Simulation summary

Task: estimate the DFT-r2SCAN result for BaSr3(O2)4 [Cmmm].
Answer: ρ_calc 4.99 g/cm^3, E_compound − E_competing phases 18 meV atom⁻¹ and cohesive energy of the solid 4.58 eV per atom